First-principles data

Task: estimate the transition-state theory on r²SCAN+rVV10 result for the reaction O-H* + HBpin → O-B(pin)* + H2 (HBpin = pinacolborane) on a-SiO₂ (4.1 OH/nm²) (A = 1.45 nm², P = 10 Pa) (remark: this method missed its lab check on sticking probabilities; one patch of a glass that a learned potential made; the slab has a lower form).
Answer: Arrhenius activation energy at 250 °C, relative to the adsorbed state 1.08 eV, log10(ν / s⁻¹) of the reaction out of the adsorbed state at 250 °C 11.2, log10 of the rate constant from the adsorbed state in s⁻¹ at 250 °C 0.8, log kb (base 10, backward reaction, s⁻¹) at 250 °C -2.3 and log10 of the reactive sticking coefficient at 250 °C -7.8

Task: estimate the transition-state theory on optB88-vdW//r²SCAN+rVV10 result for the reaction O-H* + Mo(C6H6)2 → O-Mo(C6H6)(C6H6·H)* on β-Si₃N₄(0001) slab carrying 6.0 OH and 6.0 NH surface groups per nm² (A = 1.50 nm², P = 10 Pa) (remark: r2SCAN+rVV10 missed its lab check on sticking probabilities; a lower path may exist; the slab has a lower form).
Answer: Arrhenius activation energy at 250 °C, relative to the adsorbed state 1.39 eV, log10 of the rate constant from the adsorbed state in s⁻¹ at 250 °C -0.8 and log kb (base 10, backward reaction, s⁻¹) at 250 °C 3.8

Task: estimate the transition-state theory on rev-vdW-DF2//r²SCAN+rVV10 result for the reaction Hf(OtBu)4 → Hf(OtBu)3* + OtBu* (Hf(OtBu)4 = tetrakis(tert-butoxo)hafnium) at a full inhibitor layer of aniline (bound by aniline → C6H6N* + ½ H2; 1.9 per nm²), less one molecule per cell, on bare ruthenium(0001) (A = 1.57 nm², P = 10 Pa) (remark: not checked against measurements; with estimated vibrations).
Answer: Arrhenius activation energy at 250 °C, relative to the adsorbed state 0.63 eV, log10 of the rate constant from the adsorbed state in s⁻¹ at 250 °C 7.0, log kb (base 10, backward reaction, s⁻¹) at 250 °C 6.2 and log10 of the site-normalised forward rate (s⁻¹) at 250 °C, reverse step neglected 0.1

Task: estimate the transition-state theory on rev-vdW-DF2//r²SCAN+rVV10 result for the reaction Hf(NEtMe)4 → C12H31HfN4* + H* (by C-H scission; Hf(NEtMe)4 = tetrakis(ethylmethylamido)hafnium) at a full inhibitor layer of (dimethylamino)trimethylsilane (bound by SiMe3(NMe2) → SiC5H14N* + ½ H2; 2.0 per nm²), less one molecule per cell, on bare tungsten(110) (A = 1.48 nm², P = 10 Pa) (remark: not checked against measurements; with estimated vibrations).
Answer: Arrhenius activation energy at 250 °C, relative to the adsorbed state 0.43 eV, log10 of the rate constant from the adsorbed state in s⁻¹ at 250 °C 9.0, log kb (base 10, backward reaction, s⁻¹) at 250 °C -1.9 and log10 of the reactive sticking coefficient at 250 °C 0.0

Task: estimate the transition-state theory on r²SCAN+rVV10 result for the reaction Mo(NMe2)4 → C8H23MoN4* + H* (by C-H scission, on the surface's metal atoms; Mo(NMe2)4 = tetrakis(dimethylamido)molybdenum) at a full inhibitor layer of acetylacetone (enol) (bound by Hacac → C5H7O2* + ½ H2; 3.4 per nm²) on bare TiN(100) slab (A = 1.78 nm², P = 10 Pa) (remark: not checked against measurements; from a constrained structure, not a true saddle; its electronic state is in doubt; with estimated vibrations).
Answer: Arrhenius activation energy at 250 °C, relative to the adsorbed state 3.49 eV, log10(ν / s⁻¹) of the reaction out of the adsorbed state at 250 °C 8.0, log10 of the rate constant from the adsorbed state in s⁻¹ at 250 °C -25.6 and log10 of the reactive sticking coefficient at 250 °C -40.0